DFT results

- Au3 Ge1 (No. 59): SCAN (remark: doubtful: it includes the strain energy of another functional's geometry) formation energy 0.08 eV per atom
- Al2 Ga1 N4 Sc1 (No. 65): revTPSS formation energy -1.09 eV per atom
- HfPtS4 (P2/m): vdW-DF-C09 (remark: doubtful: it includes the strain energy of another functional's geometry) formation energy -1.14 eV per atom
- Co1 Si4 Zr4 (No. 12): r²SCAN formation energy -0.94 eV per atom
- Hf1 Mg1 Ni4 (No. 216): SevenNet-l3i5 (machine-learned potential) formation energy -0.44 eV per atom
- Co1 Ti7 (No. 200): MACE-MPA-0 (machine-learned potential) formation energy 0.00 eV per atom
- Co2 Cu3 Ti5 (No. 156): HSE (remark: doubtful: it includes the strain energy of another functional's geometry) formation energy 0.11 eV per atom
- In3AlGa2As3Sb3 (P31m): PET-MAD-S 1.6 (machine-learned potential) formation energy -0.31 eV per atom
- SnPb5O8 (P-1): r2SCAN+rVV10 formation energy -1.37 eV per atom
- Bi1 In1 Sn1 (No. 70): SG4 (remark: doubtful: it includes the strain energy of another functional's geometry) formation energy 0.01 eV per atom
- C3 In6 N2 (No. 166): optB86b-vdW (remark: doubtful: it includes the strain energy of another functional's geometry) formation energy 0.64 eV per atom
- Ag1 Sr5 (No. 123): DFT-LDA (remark: doubtful: it includes the strain energy of another functional's geometry) formation energy -0.04 eV per atom